First-principles data

Q: What does DFT-HSE06 give for CsRbSr2F6 (R32)?
A: The calculated direct gap Eg^dir is 8.34 eV.

Task: estimate the DFT-HSE06 result for Zn4KP3 (No. 166).
Answer: calculated direct gap Eg^dir 1.42 eV